r2SCAN run on Fe(0001) (R-3m, #166), 7.7 Å thin film (remark: doubtful) finished: surface energy = -0.6 J m-2; vs measured: Fe (δ, Im-3m): mean surface energy = 1.91 J/m² (at melting point, in argon, zero creep)
MS1 run on TiMoN(100) (P4/nmm, #129), 4.6 Å thin film finished: calculated E_gap = 0.0 eV
MS-B86bl run on Cd₂OS(110) (Cmc2₁, #36), 3.5 Å thin film finished: conduction band minimum below the vacuum level = 3.6 eV
PBEsol run on pyrite-type GeN₂, Br dopant on a Ge site, 1/8 substitution finished: total spin moment per cell = 0.999 μB, maximum spin magnetic moment on a single atom = 0.275 μB
r2SCAN run on Mg₃TiRh₄(10-10) (R-3m, #166), 6.3 Å thin film finished: work function = 4.1 eV
SG4 run on ScZrIrAg(110) (F-43m, #216), 9.3 Å thin film finished: work function = 3.8 eV
HSE06 run on Ag₂TeSeS (Cm, #8) finished: calculated E_gap = 0.0 eV
HSE06 run on Ta₃MnGa₂C₂ (P3m1, #156), Zr dopant on a Ta site (site 2 of 3), 1/12 substitution finished: DOS near EF (about ±0.4 eV) = 0.233 states/eV per atom, spin polarization near the Fermi level = 6.56 %, total spin moment per cell = 13.08 μB, maximum spin magnetic moment on a single atom = 3.700 μB